{"compound": "HfAuIn", "space_group": "F-43m", "system": "+2% biaxial strain in the (001) plane, other dimensions held", "method": "PBEsol", "energy relative to the unstrained cell [meV/atom]": 13.95, "mean in-plane stress, positive in tension [GPa]": 5.077}